DFT results

r²SCAN run on orthorhombic AgSe2Y [#19], Ca-for-Y substitution, 1 in 8 finished: length of lattice vector a = 4.237 angstrom, unit-cell parameter b = 6.802 angstrom, lattice parameter c = 13.87 angstrom, average distance from the dopant site to its 6 nearest neighbors = 2.931 angstrom, ΔV/V (per-atom volumes) = 0.133 %